1. Ba<sub>3</sub>O(O<sub>2</sub>)<sub>2</sub> (I4/mmm, No. 139): r²SCAN mass density 5.64 g/cc, cohesive energy E<sub>c</sub> 4.77 eV atom⁻¹
2. rhombohedral Sc2Zr2C2NHF (R3m, rhombohedral): r²SCAN mass density 5.10 g/cc, cohesive energy E<sub>c</sub> 6.37 eV atom⁻¹, total DOS at the Fermi energy 0.113 per eV per atom
3. indium aluminum oxide InAlO<sub>3</sub> (R3c, No. 161): r²SCAN mass density 6.21 g/cc, ΔE vs. competing phases 61 meV/atom, cohesive energy E<sub>c</sub> 5.41 eV atom⁻¹
4. Ca<sub>5</sub>B<sub>3</sub>N<sub>6</sub> (Im-3m, No. 229): r2SCAN+rVV10 mass density 2.68 g/cc, ΔE vs. competing phases 36 meV/atom, cohesive energy E<sub>c</sub> 5.51 eV atom⁻¹, total DOS at the Fermi energy 0.37 per eV per atom
5. DyAlO<sub>3</sub> perovskite: r2SCAN+rVV10 mass density 7.83 g/cc, ΔE vs. competing phases -26 meV/atom [experiment: density 7.702 g/cm³ (perovskite, from unit-cell volume)]
6. TiTaAl<sub>2</sub> intermetallic (I4/mmm, No. 139): r²SCAN mass density 7.24 g/cc, ΔE vs. competing phases 20 meV/atom, cohesive energy E<sub>c</sub> 5.34 eV atom⁻¹, total DOS at the Fermi energy 0.59 per eV per atom
7. barium niobium oxide Ba<sub>2</sub>NbO<sub>4</sub> (I4/mmm, No. 139): r2SCAN+rVV10 mass density 6.43 g/cc, ΔE vs. competing phases 3 meV/atom, cohesive energy E<sub>c</sub> 6.32 eV atom⁻¹, total DOS at the Fermi energy 0.29 per eV per atom
8. orthorhombic BeSiN<sub>2</sub> (Pna2<sub>1</sub>, No. 33): BEEF-vdW mass density 3.19 g/cc, ΔE vs. competing phases -145 meV/atom [experiment: density 3.24 g/cm³ (298 K, X-ray)]
9. Ge<sub>28</sub>Sb<sub>3</sub> (R3m, No. 160): r2SCAN+rVV10 mass density 5.45 g/cc, ΔE vs. competing phases 46 meV/atom, cohesive energy E<sub>c</sub> 3.89 eV atom⁻¹, total DOS at the Fermi energy 0.11 per eV per atom
10. manganese iron nitride MnFe<sub>3</sub>N<sub>4</sub> (P-4m2, No. 115): r²SCAN mass density 5.32 g/cc, cohesive energy E<sub>c</sub> 4.78 eV atom⁻¹, total DOS at the Fermi energy 0.196 per eV per atom
11. Na<sub>14</sub>Li intermetallic (P4<sub>2</sub>/mnm, No. 136): r²SCAN mass density 0.99 g/cc, ΔE vs. competing phases 17 meV/atom, cohesive energy E<sub>c</sub> 1.09 eV atom⁻¹, total DOS at the Fermi energy 0.38 per eV per atom
12. Mn7Pd9 (I4/mmm): r²SCAN mass density 9.43 g/cc, ΔE vs. competing phases -9 meV/atom, cohesive energy E<sub>c</sub> 4.24 eV atom⁻¹, total DOS at the Fermi energy 0.25 per eV per atom
13. scandium hafnium nitride ScHf<sub>2</sub>N<sub>2</sub> (Immm, No. 71): r²SCAN mass density 10.17 g/cc, ΔE vs. competing phases 128 meV/atom, cohesive energy E<sub>c</sub> 6.86 eV atom⁻¹, total DOS at the Fermi energy 0.46 per eV per atom
14. Cs3MgI5 (I4/mcm): r2SCAN+rVV10 mass density 4.19 g/cc, ΔE vs. competing phases 1 meV/atom, cohesive energy E<sub>c</sub> 2.89 eV atom⁻¹
15. magnesium scandium nitride Mg<sub>3</sub>ScN<sub>3</sub> (P6<sub>3</sub>/mmc, No. 194): r²SCAN mass density 3.14 g/cc, ΔE vs. competing phases 95 meV/atom, cohesive energy E<sub>c</sub> 4.55 eV atom⁻¹
16. tetragonal CoTaO4 (I41md, tetragonal): r²SCAN mass density 8.22 g/cc, ΔE vs. competing phases 65 meV/atom, cohesive energy E<sub>c</sub> 6.30 eV atom⁻¹
17. Ti<sub>2</sub>NiCu<sub>3</sub>Al<sub>2</sub> intermetallic (Pn-3m, No. 224): r²SCAN mass density 6.32 g/cc, ΔE vs. competing phases 3 meV/atom, cohesive energy E<sub>c</sub> 4.52 eV atom⁻¹, total DOS at the Fermi energy 0.45 per eV per atom
18. NaHgAs7O18 (R3m): r2SCAN+rVV10 mass density 5.64 g/cc, ΔE vs. competing phases -2 meV/atom, cohesive energy E<sub>c</sub> 4.09 eV atom⁻¹
19. CaLaAsTe (P4/mmm, No. 123): r2SCAN+rVV10 mass density 5.15 g/cc, ΔE vs. competing phases 78 meV/atom, cohesive energy E<sub>c</sub> 4.80 eV atom⁻¹
20. orthorhombic HgAlSiO4(OH) (Pnma, orthorhombic): r²SCAN mass density 6.34 g/cc, ΔE vs. competing phases 41 meV/atom, cohesive energy E<sub>c</sub> 4.97 eV atom⁻¹
21. hexagonal CsTa4Te8 (P-6m2, hexagonal): r2SCAN+rVV10 mass density 6.67 g/cc, ΔE vs. competing phases 32 meV/atom, cohesive energy E<sub>c</sub> 4.69 eV atom⁻¹, total DOS at the Fermi energy 0.39 per eV per atom
22. Rb<sub>3</sub>Li<sub>3</sub>Zn<sub>3</sub>TeS<sub>5</sub> (Imm2, No. 44): r2SCAN+rVV10 mass density 3.75 g/cc, ΔE vs. competing phases 19 meV/atom, cohesive energy E<sub>c</sub> 3.28 eV atom⁻¹
23. KZr<sub>4</sub>Cu<sub>2</sub>Si<sub>4</sub>P<sub>2</sub>Se<sub>2</sub>F (P-4m2, No. 115): r2SCAN+rVV10 mass density 5.15 g/cc, cohesive energy E<sub>c</sub> 5.30 eV atom⁻¹, total DOS at the Fermi energy 0.161 per eV per atom
24. thallium niobium vanadium oxide Tl<sub>2</sub>NbV<sub>5</sub>O<sub>16</sub> (P2<sub>1</sub>/m, No. 11): r²SCAN mass density 4.80 g/cc, ΔE vs. competing phases 30 meV/atom, cohesive energy E<sub>c</sub> 5.69 eV atom⁻¹
25. ZnAl<sub>2</sub>As<sub>2</sub>Te (Cc, No. 9): r²SCAN mass density 4.45 g/cc, ΔE vs. competing phases 42 meV/atom, cohesive energy E<sub>c</sub> 3.34 eV atom⁻¹
26. Ga<sub>5</sub>SbAs<sub>4</sub> (I-4, No. 82): r²SCAN mass density 5.36 g/cc, ΔE vs. competing phases 13 meV/atom, cohesive energy E<sub>c</sub> 3.22 eV atom⁻¹
27. yttrium germanide YGe (Pnma, No. 62): r²SCAN mass density 5.90 g/cc, ΔE vs. competing phases -36 meV/atom, cohesive energy E<sub>c</sub> 4.98 eV atom⁻¹, total DOS at the Fermi energy 0.40 per eV per atom
28. barium zirconium oxide Ba<sub>3</sub>Zr<sub>2</sub>O<sub>7</sub> (I4/mmm, No. 139): r²SCAN mass density 6.08 g/cc, ΔE vs. competing phases -1 meV/atom, cohesive energy E<sub>c</sub> 6.59 eV atom⁻¹
29. ZrMo<sub>3</sub>Co<sub>3</sub>NiSi<sub>4</sub> (P1, No. 1): r²SCAN mass density 8.01 g/cc, ΔE vs. competing phases 58 meV/atom, cohesive energy E<sub>c</sub> 5.51 eV atom⁻¹, total DOS at the Fermi energy 0.58 per eV per atom
30. Li<sub>2</sub>HfGeO<sub>5</sub> (P4/nmm, No. 129): r2SCAN+rVV10 mass density 5.64 g/cc, ΔE vs. competing phases 86 meV/atom, cohesive energy E<sub>c</sub> 5.80 eV atom⁻¹
31. Mg8Zn3GaSe12 (Cm): r²SCAN mass density 3.84 g/cc, ΔE vs. competing phases 60 meV/atom, cohesive energy E<sub>c</sub> 3.33 eV atom⁻¹
32. MgZnAs2 (Pca21): r2SCAN+rVV10 mass density 4.87 g/cc, ΔE vs. competing phases 77 meV/atom, cohesive energy E<sub>c</sub> 2.78 eV atom⁻¹